Simulation summary

formula & space group & system & functional & remark & mean radial shift ⟨Δr⟩ of the defect's first neighbours (negative if inward) [Å] & largest displacement magnitude among host-lattice atoms [Å] \\
\hline
Na4MgAu & I422 & neutral Au-on-Na antisite, 24-atom cell & DFT-PBEsol & - & -0.090 & 1.011 \\
Pd$_{2}$AgSn$_{2}$ & P3m1, #156 & neutral tin-on-palladium antisite defect (next to 3 Ag, 3 Pd and 5 Sn), 30-atom cell & DFT-PBEsol & - & 0.078 & 0.300 \\
ZnSiN$_{2}$ (zinc silicon nitride) & P3m1, #156 & neutral nitrogen vacancy (next to 3 Si and 1 Zn), 36-atom cell & DFT (LDA) & - & -0.052 & 0.165 \\
SnC (tin carbide) & P6$_{3}$mc, #186 & neutral tin-on-carbon antisite defect (site 1 of 3), 48-atom cell & DFT-r2SCAN & - & 0.333 & 0.520 \\
MgCd2ZnTe4 & I-4 & neutral Cd-on-Zn antisite, 32-atom cell & DFT-PBE & - & 0.146 & 0.148 \\
ordered Al$_{0.75}$In$_{0.25}$ & I4/mmm, #139 & neutral indium vacancy, 36-atom cell & DFT-PBEsol & - & -0.121 & 0.215 \\
gamma-brass Au$_{5}$Cd$_{8}$ & - & neutral cadmium-on-gold antisite defect (13-fold site), 26-atom cell & DFT-PBE & - & 0.041 & 0.158 \\
Zn3STe2 & P3m1 & neutral Te vacancy (site 2 of 4), 36-atom cell & DFT-PBEsol & - & -0.376 & 0.651 \\
InAl$_{4}$P$_{3}$As$_{2}$ & R3m, #160 & neutral aluminum vacancy (site 1 of 4), 40-atom cell & DFT-r2SCAN & - & 0.020 & 0.334 \\
LiYCu$_{4}$ & F-43m, #216 & neutral yttrium vacancy, 24-atom cell & DFT-PBEsol & - & -0.088 & 0.390 \\
Hf$_{3}$C$_{2}$N & I4/mmm, #139 & neutral carbon-on-nitrogen antisite defect, 30-atom cell & DFT-PBEsol & - & -0.009 & 0.011 \\
Ti4TeS3 & P-6m2 & neutral S vacancy (site 1 of 2), 32-atom cell & DFT-PBE & - & 0.068 & 0.141 \\
gamma-Si3N4 & Fd-3m & neutral Si vacancy (4-fold site), 28-atom cell & DFT-r2SCAN & doubtful: the cell, or its vacuum, may be too small for this result & 0.318 & 0.333 \\
SbOBr$_{3}$ & C2/m, #12 & neutral bromine vacancy (site 3 of 3), 30-atom cell & rVV10 & - & -0.496 & 1.421 \\
Hf$_{4}$N$_{3}$ & R3m, #160 & neutral nitrogen vacancy (site 1 of 3), 28-atom cell & DFT-PBEsol & - & 0.027 & 0.064 \\
TiSiC$_{2}$ & P3m1, #156 & neutral carbon-on-silicon antisite defect, 36-atom cell & DFT-PBEsol & - & -0.244 & 0.275 \\